Simulation summary

Formula & Symmetry & Method & Remark & CBM effective mass [m_e] \\
\hline
WMo$_3$S$_3$Te$_5$ & Pm & DFT-LDA & doubtful & 0.61 \\